Calculated properties

Task: estimate the RPBE ΔSCF on r²SCAN+rVV10 geometries result for a C atom (in C5H5; bonded to H and 2 C, and to Ti of the surface; one of 5 alike) of reacted HfCp(NMe2)3 (split into C6H18HfN3 (on Si and Ti) and C5H5 (on Ti)) on clean (001)-oriented C54 TiSi2 surface (coverage 0.64 × 10¹⁴ cm⁻²) (remark: not checked against measurements; the thin slab distorts; the surface is metastable, as it has a lower form; other products may be lower).
Answer: core-level C 1s binding-energy shift (relative to C bonded to H, 2 C and Hf in gaseous HfCp(NMe2)3, after adding the adsorbate-free surface's work function) -1.74 eV

Q: What does HSE06 hybrid DFT give for a Ti-for-Hf substitution next to an O vacancy defect (Ti_{Hf}–Vac_{O}) in monoclinic hafnium(IV) oxide (P2_1/c, #14) (lowest formation energy configuration for each q) (remark: not checked against measurements)?
A: The V_rel (q = +1, EF = VBM) is -3.2 Å³ and the defect relaxation volume in charge state +1 at EF = E_CBM is -3.1 Å³.

Task: estimate the r²SCAN+rVV10 result for the etch step (*N)2(*NH)SiH + HF(g) → (*N)(*NH)SiHF + *NH (HF breaking the Si-N back bond (to *N)) on (0001) face of β-Si3N4 carrying 6.0 Si–H and 6.0 NH per nm² (lateral cell size: 1.50 nm²) (remark: not checked against measurements).
Answer: initial-state adsorption energy Ead (negative for binding) -0.52 eV, reaction energy ΔEr (product relative to isolated reactants) -0.09 eV and reaction energy ΔE at the best site identified (product minus isolated reactants) -0.52 eV

Q: What does r²SCAN ΔSCF on r²SCAN+rVV10 geometries give for a C atom (in a molecule with no bond to the surface; bonded to H and 2 C; one of 5 alike) of intact adsorbed benzaldehyde on α-cristobalite SiO2(101) with 2.4 OSiMe3 and 2.4 OH per nm² (coverage 0.61 per nm²) (remark: not checked against measurements; one of several forms of this termination; at best metastable, as a reacted form is lower)?
A: The core-level C 1s binding-energy shift (relative to C bonded to H and 2 C in gaseous benzaldehyde, a mean over 5 such atoms) is -0.50 eV, the initial-state part of the C 1s shift (relative to C bonded to H and 2 C in gaseous benzaldehyde, a mean over 5 such atoms) is 0.18 eV and the final-state (screening) part of the C 1s shift (relative to C bonded to H and 2 C in gaseous benzaldehyde, a mean over 5 such atoms) is -0.68 eV.

Task: estimate the DD-r²SCAN result for an O vacancy defect (Vac_{O}) in wurtzite beryllium monoxide (P6_3mc, #186) (spin magnetic moments of 1 and 0 μB in charge states -3 and -4, respectively, metastable in charge state -3) (remark: one charge is never the lowest (negative U); the same atoms are lower as another defect; an unsure charge correction; such values missed their lab check).
Answer: Eem for electron capture at q = -3 (vertical, if radiative) 0.22 eV, vertical electron photoionization energy of the defect in charge state -4 3.63 eV, Eem^vert (h⁺ capture, initial q = -4) 8.08 eV and vertical excitation energy from the VBM to the defect level, initial charge state -3 11.49 eV

Q: What does r²SCAN on PBEsol geometries give for nitrogen atoms inserted at random interstitial positions in Al3Zr (zirconium trialuminide) (I4/mmm, #139) (D0₂₃-type, 5.8 for every 100 host lattice sites) (remark: the interstitials may not be on their most stable site)?
A: The approximate relative contribution of zirconium to the PDOS at EF is 70 %, the approximate relative contribution of aluminum to the PDOS at EF is 24 % and the approximate relative contribution of nitrogen to the PDOS at EF is 6 %.

Task: estimate the HSE06 hybrid DFT result for Se on O's site in monoclinic ZrO2 (P21/c) (charge +1, spin 1/2, on the O site with 3 Zr at a mean 2.09 Å, about C1 symmetry, nucleus: Zr with 6 O at 2.05 to 2.28 Å and 1 Se at 2.54 Å, 2.54 Å from the atom with the most spin) (remark: this charge is never the stable one).
Answer: ⁹¹Zr quadrupole coupling constant CQ 32.1 MHz, ηQ 0.84, spin density integrated over the atom's Voronoi cell 0.029 electrons, PAW-sphere s spin population of the atom 0.004 electrons, local p-channel spin population (PAW-sphere projection) 0.002 electrons and integrated d spin density inside the atomic PAW sphere 0.014 electrons

Task: estimate the DD-PBE0 on HSE06 geometries result for a W interstitial (W_{i}) in zinc blende GeSi (F-43m, #216) (an ordered alloy, charge +1, spin 1/2, about C3v symmetry, nucleus: Si with 4 Ge at 2.40 to 2.41 Å, 6.04 Å from the atom with the most spin, mean of 3 alike) (remark: sensitive to the k-mesh).
Answer: spin density integrated over the atom's Voronoi cell 0.008 electrons

Task: estimate the DD-RSH-CAM result for a K-for-Al substitution (K_{Al}) in Al3InP4 (P-43m, #215) (ordered alloy) (remark: this charge state isn't settled).
Answer: nearest-neighbor K-P distance (charge state +1) 2.91 Å, K off-site displacement, q = +1 0.66 Å, nearest-neighbor K-P distance (charge state 0) 2.86 Å, K off-site displacement, q = 0 0.64 Å, nearest-neighbor K-P distance (charge state -1) 2.79 Å and K off-site displacement, q = -1 0.53 Å

Task: estimate the GGA-PBEsol result for the band of the Mo-C stretch of C bonded to Mo and O (one mode per cell) at the reacting site after the step Mo(CO)6 → Mo(CO)5* + CO* on Cu(111) (clean) (slab model with a cell area of 0.9 nm²) (remark: not checked against measurements; the product may have lower forms).
Answer: IR intensity per cell with the field normal to the surface 0.1 km/mol

Task: estimate the r²SCAN-D4//ωB97X-D3(BJ) result for gas-phase HI addition to MoO2(acac)2 forming MoO(acac)2(OH)I (acac: acetylacetonate) (remark: not checked against measurements).
Answer: activation enthalpy at 298 K relative to the separated reactants on the singlet surface 31.8 kJ mol⁻¹

Q: What does RPBE on rescaled rev-vdW-DF2 geometries give for Nb_Ti in Al3Ti(110) (Al-terminated, site depth 4.0 Å) (remark: the same calculation in rev-vdW-DF2 missed its lab check on pure metals)?
A: The substitutional formation energy E_form (Nb supplied by solid niobium, Ti removed to solid titanium) is -0.11 eV.

Q: What does rev-vdW-DF2 give for the reaction CHCCH(O)CHCCH* + O* → CHCCHCH(O)CC* + OH* on Rh(100)?
A: The transition-state C–H bond length for the bond being broken is 1.38 Å, the H···O distance in the TS geometry (bond making) is 1.31 Å, the magnitude of the imaginary frequency at the transition state in the rigid-slab approximation is 1625 cm^-1, the Bader charge on the adsorbate in the transition state (net) is -1.71 e and the zero-point energy correction to the forward activation energy is -0.11 eV.

Task: estimate the r²SCAN+rVV10 result for the reaction Ge2H6(g) → Ge2H5* + H* (dissociative adsorption) at the two atoms of the upper terrace's last dimer (bare Si and bare Si) on otherwise H-covered Si(001)-2×1 with rebonded SB steps (4.73 nm² cell) (remark: this method missed its lab check on barriers).
Answer: Ea (relative to the adsorbed state) 0.16 eV, ΔETS with reactants at infinite separation as reference -0.22 eV, reverse barrier height Eb,rev 2.35 eV and overall energy barrier (largest rise from any state to a later one) 0.16 eV

Task: estimate the r2SCAN meta-GGA result for N interstitial at a perfect basal screw dislocation in GaN (gallium mononitride) (P6_3mc, #186) (Burgers vector 1/3⟨11-20⟩, line along ⟨11-20⟩, core structure: shuffle set, in the middle of a six-membered ring, one defect per 12.7 Å of line) (remark: not checked against measurements).
Answer: charge transition level ε(+2/+1) at the dislocation core, relative to the bulk VBM 0.37 eV, charge transition level ε(+1/0) at the dislocation core, relative to the bulk VBM 0.66 eV, charge transition level ε(0/-1) at the dislocation core, relative to the bulk VBM 1.26 eV, +1/0 charge-state transition energy in the bulk crystal, away from the dislocation, referenced to the bulk valence band edge 1.49 eV and 0/-1 charge-state transition energy in the bulk crystal, away from the dislocation, referenced to the bulk valence band edge 2.05 eV

Q: What does transition-state theory with Eckart tunneling on PW6B95-D3(BJ)//ωB97X-D3(BJ) give for the gas-phase oxidative addition Ru(CH3)Cp(CO) + CH4 → RuH(CH3)2Cp(CO) (remark: the same calculation in ωB97M-V missed its lab check on rates; one step's saddle wasn't found in DFT; may be far slower at low pressure)?
A: The log10(k∞/cm³ molecule⁻¹ s⁻¹) at 100 °C is -17.5, the log10(k∞/cm³ molecule⁻¹ s⁻¹) at 200 °C is -16.7, the log10(k∞/cm³ molecule⁻¹ s⁻¹) at 300 °C is -16.2 and the log10(k∞/cm³ molecule⁻¹ s⁻¹) at 400 °C is -15.8.

Task: estimate the LAK on r²SCAN geometries result for an O atom (bonded to 3 In and 1 Ga; to 2 In and 1 Ga without the defect; 2.67 Å from the defect) at interstitial H (charge +1; as a hydroxyl; nearest metals Ga at 2.4 Å, Zn at 2.4 Å, Zn at 2.7 Å, In at 3.0 Å and In at 3.2 Å) in amorphous mixed oxide of indium, gallium and zinc in the atomic proportions 3:1:1 (remark: such values missed their lab check; a learned potential made the glass).
Answer: oxygen-17 quadrupolar coupling C_Q -2.60 MHz

Q: What does G0W0@ωB97X-D3(BJ)//ωB97X-D3(BJ) give for gaseous ZnEt(vinyl) (name: ethyl(vinyl)zinc)?
A: The ionization energy of occupied level 1, counted from the highest, degenerate levels grouped is 9.3 eV.

Task: estimate the r²SCAN on HSE06 geometries result for N on O's site next to a vacancy of Al in θ-Al2O3 (C2/m) (charge +1, spin 1/2, on the Al site with 4 O at a mean 1.77 Å and the O site with 3 Al at a mean 1.83 Å, about C1 symmetry, nucleus: N with 1 O at 1.20 Å, part of the defect and with the most spin).
Answer: ¹⁴N nuclear quadrupole coupling constant 6.24 MHz and spin density integrated over the atom's Voronoi cell 0.717 electrons

Task: estimate the r²SCAN+rVV10//rev-vdW-DF2 result for the reaction Ni(CH2CHCH2)(Cp)* → Ni(CH2CHCH2)* + (Cp)* on Ni-terminated δ-Ni2Si(100) (axes b < a < c) precovered with 1.9 CH2CHCH2 per nm² (periodic surface cell of 1.05 square nanometres) (remark: the same calculation in rev-vdW-DF2 missed its lab check on clean surfaces' barriers; the layer rearranges into a higher form than its reference, and a lower one may exist; an adsorbate's ring lies on the surface, and has nearly left its metal).
Answer: intrinsic activation energy of the surface step, from the adsorbed reactant 0.26 eV

Task: estimate the r2SCAN meta-GGA result for a S-for-O substitution next to an O vacancy defect (S_{O}–Vac_{O}) in β-gallium sesquioxide (first O site 3-coordinate by Ga, mean 1.91 Å, second O site 4-coordinate by Ga, mean 2.01 Å, spin-only moments 0 μB (charge +2) and 1 μB (charge +1), charge +1 in a higher-lying local minimum) (remark: one charge is never the lowest (negative U); one charge would lose its carrier to a band; such energies were too low in their lab check).
Answer: vertical electron photoionization energy of the defect in charge state +1 0.69 eV

Task: estimate the r2SCAN meta-GGA result for an extra Ni atom in borophosphosilicate glass with three B and two P to 14 Si (charge +2, Fermi level at mid-gap, mean over cells' lowest sites) (remark: not checked against measurements; the glass is a bond-switching model).
Answer: heat of solution relative to bulk Ni 3.18 eV and incorporation energy relative to an isolated Ni atom -1.41 eV

Task: estimate the r2SCAN meta-GGA result for a La-for-Hf substitution next to a H interstitial (La_{Hf}–H_{i}) in HfZrO4 (hafnium zirconate) (Pc, #7) (polar orthorhombic phase, Hf and Zr in alternate (001) planes, charge -2, C1 symmetry, local vibrational mode: the 3rd highest of 3).
Answer: harm. freq. 1139 cm^-1, harmonic vibrational frequency of the deuterated defect (H → D) 846 cm^-1 and ¹⁸O-labelled mode wavenumber in the harmonic approximation (label replacing one ¹⁶O at 2.22 Å from the H of the defect) 1137 cm^-1

Task: estimate the binary-encounter-Bethe (BEB) theory on G0W0 levels//ωB97X-D3(BJ) result for gaseous V(NEtMe)4 (name: tetrakis(ethylmethylamido)vanadium) (remark: not checked against measurements).
Answer: peak electron-impact TICS 52.5 Å² and E(σ_max) for electron-impact ionization 73 eV

Q: What does transition-state theory with Eckart tunneling on ωB97M-V//ωB97X-D3(BJ) give for the gas-phase protolysis SiH3N(CH3)2 + (CH3)2NNH2 → SiH2(N(CH3)2)(NHN(CH3)2) + H2 (remark: this method missed its lab check on rates)?
A: The log10(k∞/cm³ molecule⁻¹ s⁻¹) at 100 °C is -35.4, the log10(k∞/cm³ molecule⁻¹ s⁻¹) at 200 °C is -31.5, the log10(k∞/cm³ molecule⁻¹ s⁻¹) at 300 °C is -28.9 and the log10(k∞/cm³ molecule⁻¹ s⁻¹) at 400 °C is -27.0.

Q: What does DFT-LDA give for polar orthorhombic (Pca21) ZrO2 with Ca on 6.25% of the cation sites and Mo on 6.25% of the cation sites (stress-free, one quasi-random Zr28Ca2Mo2O64 cell) (remark: not checked against measurements; uncertain, as one strain is very soft)?
A: The K_VRH is 206 GPa and the G_VRH is 100 GPa.

Q: What does r²SCAN+rVV10 give for Sn-substitutional Re in freestanding ML 1T-SnS2?
A: The most stable charge state for EF at midgap is 0.00 e.

Task: estimate the TASK on r²SCAN geometries result for P-doped ZnO (P63mc, 1.39% of Zn sites substituted, 5.9×10²⁰ cm⁻³) (periodic impurity array (q = 0), undoped r2SCAN latt. params., site sym. 3m, w/o SOC) (remark: not checked against measurements).
Answer: free-electron count per dopant 3

Task: estimate the r²SCAN+rVV10 result for a Si atom (in Cl3Si; bonded to 3 Cl, and to Pt of the surface) of reacted Si2Cl6 (split into Cl3Si (on Pt), Cl2Si (on Pt) and Cl (on Pt)) on Pt(111) (clean surface) (coverage 0.94 × 10¹⁴ cm⁻²) (remark: other products may be lower).
Answer: minimum Si–Cl bond length 2.05 Å, distance from Si to its farthest bonded Cl neighbor 2.09 Å, bond length between adsorbate Si and surface Pt 2.25 Å and height h above the top non-H atom of the adsorbate-free slab 2.4 Å

Task: estimate the r2SCAN meta-GGA result for a Zn atom (bonded to 4 O; 3.59 Å from the defect) at an O vacancy holding one H (charge -1; as H on metal; the missing O was bonded to 1 Ga and 2 Zn; nearest metals Zn at 1.5 Å, Ga at 1.6 Å, Zn at 1.9 Å, Ga at 3.2 Å and Zn at 3.2 Å) in amorphous Ga-Zn oxide (Ga:Zn = 1:2) (remark: such values missed their lab check; a learned potential made the glass; metals trap two of the electrons, and in HSE06 such forms are almost never as stable as charge +1).
Answer: nuclear quadrupole coupling constant C_Q of ⁶⁷Zn 23.6 MHz and asymmetry parameter η of the electric field gradient tensor 0.20

Q: What does r2SCAN meta-GGA give for a B-for-Mg substitution (B_{Mg}) in rock salt magnesium monoxide (spin state with total moment 1 μB for defect charge 0 and 0 μB for defect charge -1)?
A: The mass-weighted displacement ΔQ between charge states 0 and -1 is 4.04 amu^½ Å and the largest single-atom relaxation between charge states 0 and -1 is 0.63 Å.

Q: What does HSE06 hybrid DFT give for a Ti-for-Hf substitution next to an O vacancy defect (Ti_{Hf}–Vac_{O}) in hafnon (hafnium(IV) silicate) (charge -1, spin 1/2, about Cs symmetry, nucleus: O with 1 Si at 1.62 Å, 1 Hf at 2.09 Å and 1 Ti at 2.24 Å, 2.24 Å from the atom with the most spin, mean of 2 alike)?
A: The ¹⁷O principal hyperfine coupling constant (smallest in magnitude) is 0.24 MHz, the ¹⁷O HFC principal value Aii (second largest in magnitude) is 1.90 MHz, the ¹⁷O A-tensor eigenvalue of largest magnitude is 2.86 MHz and the core spin-polarisation contribution to A_iso(¹⁷O) is -0.49 MHz.